Formula  Symmetry  Case  Functional  Remark  Result
bare m-HfO2(-111) surface  -  ordered monolayer of the sulfonic acid C12H26O3S (R-SO3H → RSO3* + H*, R = dodecyl, H* on a surface anion), 1-molecule cell, 2.29 molecules/nm²  rev-vdW-DF2  -  count of tail torsion angles in the gauche state 0 per cell; mean number of adsorbate–substrate bonds 2 per molecule; average O(molecule)–Hf(surface) bond distance 2.21 Å
rutile TiO2  -  (001) film strained 50% of the way to the lattice of IrO2, space group P42/mnm, the ideal rutile cell's axes a ≤ b, single domain at 0 K and fixed strain  DFT-LDA  the same calculation in r2SCAN+rVV10 missed its lab check; functionals disagree over twofold along one direction; undoped rutile TiO2 comes out much too soft  average static dielectric constant 187; zero-frequency dielectric constant for E ⊥ film plane 247; a-axis static dielectric constant 157; static permittivity εb 157; static k value in the c direction 247
the product complex of the gas-phase silylation SnCl2 + Si2H6 → Sn(SiH3)Cl + SiH3Cl  -  singlet  PBE0-D3(BJ)//ωB97X-D3(BJ)  not checked against measurements  enthalpy at 298 K with respect to the infinitely separated reactants 12.1 kJ mol⁻¹
the Si vacancy on Si-terminated C40 VSi2(10-11)  -  top atoms shifted to the lowest form found in the cut's own cell  GGA-PBEsol  the same calculation in r2SCAN missed its lab check on pure metals' adatoms; uses lower magnetic states in which it wasn't relaxed; this form of the face wouldn't be stable in equilibrium; the path runs obliquely to this direction  energy barrier to migration parallel to [010] 1.31 eV; diffusion activation energy Q = E_f + Em along [010], stoichiometric crystal at 300 °C 1.65 eV; diffusion barrier Em perpendicular to [010] 1.31 eV; activation energy for diffusion perpendicular to [010] (formation + migration), stoichiometric crystal at 300 °C 1.65 eV
isolated K atom on defective free-standing ML 1H-WSe2 (one V_Se, upper Se sublayer)  -  at the saddle point for penetration through the sheet  r2SCAN+rVV10  -  out-of-plane position relative to the sheet centre plane -1.14 Å; electrons lost by K according to Bader charge analysis 0.63 e; K magnetic moment (Hirshfeld) 0.04 μB; N↑ − N↓ 1 μB; d_min(K–Se) 2.60 Å; d_min(K–W) 2.66 Å
surface reaction CCHCHCHCHO_ads → CCHCHCHCO_ads + H_ads on single-crystal Ni(111)  -  -  rev-vdW-DF2  not checked against measurements  reaction energy with each species adsorbed separately -0.30 eV
AlN(10-10) passivated with one NH2 group on every outermost Al and one H atom on every outermost N  -  band of the symmetric C-H stretch of CH3 bonded to C (3 modes per cell) at the reacting site after the step N-H* + Hf(NEtMe)4 → N-Hf(NEtMe)3* + HNEtMe, computational cell 0.9 nm² in area  r2SCAN+rVV10  noisy force constants; the product may have lower forms  Cartesian force constant of the bonded pair projected onto the bond axis 29.6 eV/Å²
amorphous In-Ga-Zn oxide (In:Ga:Zn = 1:3:2)  -  O atom (bonded to 2 Ga and 1 Zn; 3.54 Å from the defect) at interstitial H (charge -1; as a hydroxyl; nearest metals Ga at 2.4 Å, Zn at 2.6 Å, In at 3.0 Å, Ga at 3.1 Å and Zn at 3.3 Å)  r²SCAN  not checked against measurements; a learned potential made the glass; metals trap two of the electrons, and in HSE06 such forms are almost never as stable as charge +1; includes a lasting rearrangement of the glass; without the cell's charged background, about 0.2 eV higher per unit of positive charge; with the core hole its sign may differ  O 1s binding energy shift without final-state effects, relative to the O average in the defect-free film -0.16 eV; initial-state chemical shift of the O 1s XPS binding energy from the same atom's defect-free value 0.09 eV
sapphire (aluminium oxide)  -  defect pair of the aluminum vacancy and substitutional nitrogen on the oxygen site, defect charge +4, C1 point symmetry  PBEsol at r2SCAN's lattice  -  defect bond length d_N-O (shortest) 1.207 Å
HfO2:(Al,Nb) in the polar Pca2₁ phase, on 6.25% and 6.25% of cation sites respectively  -  (001) film, 0% biaxial strain, Hf28Al2Nb2O64 SQS cell, single domain, axis 1 = long axis, axis 3 ∥ P (fluorite reference)  GGA-PBEsol  not checked against measurements  piezoelectric charge constant d33,f of a clamped film, perpendicular to the film plane -3.80 pm/V
free pair of neutral titanium and chromium atoms  -  lowest-energy electronic solution found, vs. two non-interacting atoms  scalar-relativistic r2SCAN  not checked against measurements  potential energy of interaction with the atoms 0.2 Å apart 9938.2 eV; potential energy of interaction with the atoms 0.25 Å apart 6172.8 eV; potential energy of interaction with the atoms 0.3 Å apart 3973.8 eV; potential energy of interaction with the atoms 0.35 Å apart 2656.2 eV; potential energy of interaction with the atoms 0.4 Å apart 1850.4 eV; potential energy of interaction with the atoms 0.45 Å apart 1340.7 eV
gas-phase dissociative electron attachment e⁻ + c-C6H12 → C6H11⁻ (SMILES [CH]1CCCCC1) + H  -  parent molecule: cyclohexane  B2GP-PLYP-D3(BJ)//ωB97X-D3(BJ)  not checked against measurements  thermochemical onset at 0 K 4.17 eV
amorphous phase of In-Ga-Zn-O with 1:1:2 cation stoichiometry  -  Zn atom (neighbours O at 1.90, 1.96 and 2.00 Å; nearest metal Zn at 2.56 Å; 1.77 Å from the defect) with the most spin in its sphere at an O vacancy (charge +1; the missing O was bonded to 1 In, 1 Ga and 2 Zn; nearest metals Zn at 1.8 Å, Zn at 2.1 Å, In at 2.1 Å, Ga at 2.4 Å and Zn at 3.5 Å)  HSE06 on r2SCAN geometries  a learned potential made the glass; it may ionize in a larger cell; this form is never the stable one in HSE06  s-projected atomic spin population (PAW sphere) 0.050 electrons; atomic p spin population (PAW sphere) 0.051 electrons; d contribution to the atomic spin moment inside the PAW sphere 0.013 electrons
the gas-phase silylation AlH(CH3)2 + Si2Cl6 → Al(SiCl3)(CH3)2 + SiHCl3  -  -  PW6B95-D3(BJ)//ωB97X-D3(BJ)  not checked against measurements  enthalpy of reaction at 298 K -18.6 kJ mol⁻¹
the reaction MoO3* → MoO2* + O* on Mo(321)  -  -  RPBE//rev-vdW-DF2  -  activation energy from the adsorbed reactant 0.46 eV; energy of the activated complex relative to the reactant in the gas phase -5.42 eV
W(110) (clean surface)  -  reaction [C4H3N]H* + HfCp(NMe2)3 → [C4H3N]Hf(C5H5)(NMe2)2* + HNMe2 (HfCp(NMe2)3 = (cyclopentadienyl)tris(dimethylamido)hafnium) at a full inhibitor layer of pyrrole (bound by pyrrole → C4H4N* + ½ H2; 4.7 per nm²), 1.48 nm² of surface per supercell  r2SCAN+rVV10  an unconfirmed saddle  transition-state Bader charge of the reacting H atom 0.47 e; transition-state Bader charge of the reacting Hf atom 2.33 e
Se-site Si in free-standing 1T-PtSe2 single layer  -  -  r2SCAN+rVV10  -  most stable charge state for EF at midgap 0.00 e
4H-SiC  P63mc  vacancy of Si next to interstitial O, 4H polytype, charge +1, spin 1/2, on the hexagonal site of Si, about Cs symmetry  DD-PBE0 on HSE06 geometries  a lower, rearranged state exists  integrated spin density summed over all C sites 0.89 electrons; integrated spin density summed over all O sites 0.04 electrons; integrated spin density summed over all Si sites 0.07 electrons
gaseous IrF6⁺  -  triplet, cation of: iridium hexafluoride  PBE0-D3(BJ)//ωB97X-D3(BJ)  the singlet is spin-contaminated, so the true gap is probably about twice this  triplet-to-singlet electronic energy change 0.23 eV
individual K atom on free-standing graphene with a pore-6 defect (six atoms of one ring removed), its 6 edge atoms each decorated with a single H  -  -  HSE06+rVV10 on r2SCAN+rVV10 geometries  the same calculation in r2SCAN+rVV10 missed its lab check  binding strength at the deepest site, measured from the isolated atom (positive if bound) 1.23 eV; energy at the penetration transition state, referenced to the free atom 0.80 eV; energy at the most stable site relative to an adatom on the pristine sheet 0.10 eV; energy of the penetration transition state referenced to the adatom on the pristine sheet 2.14 eV
interstitial In in amorphous TaN  -  inserted into the largest voids, then relaxed, average over sites  r²SCAN  not checked against measurements; a learned potential made the glass  incorporation energy with respect to bulk In 1.82 eV
pristine W(110) compared with an amorphous Si3N4 surface carrying 4.3 NH2 and 4.3 NH groups per nm²  -  initial uptake of Mo(CO)6 after the inhibitor isopropanol (100 Pa; a full layer wherever it stays), partial pressure of the precursor: 10 Pa  transition-state theory on optB88-vdW//r2SCAN+rVV10 (no better than guessing on published processes)  r2SCAN+rVV10 missed its lab check on sticking probabilities; first steps on ideal surfaces, not a film's selectivity; one patch of a glass that a learned potential made; the slab has a lower form; this approach missed its lab check on selectivity; uptake on Si3N4 is rough; uptake on W(110) is rough  log10 of the relative uptake rate on W(110) versus Si3N4 at 150 °C -6.9; log10 of the relative uptake rate on W(110) versus Si3N4 at 250 °C -6.0; log10 of the relative uptake rate on W(110) versus Si3N4 at 350 °C -5.3
initially adsorbate-free monoclinic ZrO2(-111) after uptake of 6.8 HF per nm²  -  reaction HF(g) → HF(surface, split or whole), periodic surface cell, 1.33 nm² in area  rev-vdW-DF2//r2SCAN+rVV10  not checked against measurements; a rebuilt layer, which a real surface needn't reach  mean reaction energy between zero coverage and this coverage -1.63 eV; mean reaction energy between 5.3 nm⁻² and this coverage -1.47 eV
B-tantalum(V) oxide  -  substitutional boron on the tantalum site, dopant-favourable growth limit, (Δμ_B, Δμ_Ta) = (-5.1, -8.07) eV with respect to the elements  r2SCAN with HSE06 band edges  not checked against measurements  charge-state +4 formation energy (EF at the VB maximum) 0.16 eV; charge-state +3 formation energy (EF at the VB maximum) 0.36 eV; charge-state +2 formation energy (EF at the VB maximum) 1.48 eV; charge-state +1 formation energy (EF at the VB maximum) 2.63 eV; charge-state -1 formation energy (EF at the VB maximum) 5.90 eV; charge-state -2 formation energy (EF at the VB maximum) 7.07 eV